First-principles data

Calculations on a Si dangling bond (backed by two Si and one Ge, a centre of the Pb family) near the interface of SiO2/Si0.75Ge0.25(001) strained to Si (0.9 Å into the Si0.75Ge0.25 from interface 1, total charge 0, reaction: Si-F + H2O → Si-OH + HF) with HISS (remark: one path at one site in one model; not checked against measurements) yield a TS energy vs. isolated neutral passivated site + H2O(g) of 1.11 eV and an energy of the final state with respect to the neutral passivated site alone and a free H2O molecule of 0.05 eV.
With HISS, we obtain for a Si₂Ge≡Ge• centre near the SiO2/relaxed Si0.25Ge0.75(001) interface (0.9 Å into the Si0.25Ge0.75 from interface 1, total charge 0, reaction: Ge-H + H2O → Ge-OH + H2) (remark: one path at one site in one model; not checked against measurements) a TS energy vs. isolated neutral passivated site + H2O(g) of 2.06 eV.